Calculated properties

crystal	symmetry	system	theory	remark	lowest zone-centre optic mode frequency (negative when imaginary) [cm-1]
ScFe2CoC	P4/mmm, tetragonal	-	SevenNet-l3i5 (machine-learned potential)	-	-203.7
Ge3SeTe2	Pmmn, orthorhombic	-	PET-OMat-S (machine-learned potential)	-	-86.70
Ir4Sb4TeS3	R3, rhombohedral	-	MACE-MPA-0+D3(BJ) (machine-learned potential)	-	90.60
PtAuF4	C2/m, monoclinic	-	SevenNet-0 (machine-learned potential)	-	59.59
IrCu6	Fmmm, orthorhombic	-	MACE-MPA-0 (machine-learned potential)	-	-76.28
CoNiInSb	Pmma	-	LDA	doubtful	63.37
Hg2CaGe	Fm-3m, cubic	-	HSE06	-	53.91
ordered W0.75Mo0.25Mn2	P3m1, trigonal	-	MACE-MPA-0 (machine-learned potential)	-	59.98
bromoform (CHBr3)	P6_3, hexagonal	at 1.5 gigapascals	rVV10	-	47.08
KLaZr2O6	Amm2, orthorhombic	-	MACE-MPA-0 (machine-learned potential)	-	-35.23
YNaSn2S4	P2/m, monoclinic	-	SevenNet-l3i5 (machine-learned potential)	-	-49.26
Mg5MnS6	C2/m, monoclinic	-	PET-OMat-S (machine-learned potential)	-	117.7
BaMn2Pb2	I4/mmm	-	PBEsol	-	-27.96
Sr2PtCd3Ga4	P-4m2, tetragonal	-	PBEsol	-	17.39
BaP2HfO6	R-3, rhombohedral	-	MACE-MPA-0+D3(BJ) (machine-learned potential)	doubtful: it relaxed to a cell whose proportions differ from the given one's by over 8%	87.73
MgCu2GeTe4	Amm2, orthorhombic	-	SevenNet-l3i5 (machine-learned potential)	-	29.66